Calculated properties

We ran LAK on r2SCAN geometries on a Zn atom (bonded to 5 O; to 4 O without the defect; 2.60 Å from the defect) at an O vacancy holding one H (charge +1; as H on metal; the missing O was bonded to 1 In, 1 Ga and 2 Zn; nearest metals Ga at 1.9 Å, In at 2.3 Å, Zn at 2.6 Å, Zn at 3.1 Å and In at 3.6 Å) in am-InGaZnO$_4$ (remark: such values missed their lab check; a learned potential made the glass; includes a lasting rearrangement of the glass; the sign means little, as η is near 1) and found that its quadrupole coupling C_Q of ⁶⁷Zn is -30.7 MHz.